crystal; space group; case; method; remark; result
KBaHfNbO6; F-43m, cubic; -; GGA-PBEsol; without LO-TO splitting; highest-frequency Γ mode without LO–TO splitting 847 cm⁻¹
RbLiTa2O6; R32; on the lattice of KLiTa2O6; GGA-PBEsol; -; "mean nearest-neighbour distance 2.076 Å; Rb-site bond length averaged over the 12 nearest neighbours 2.783 Å"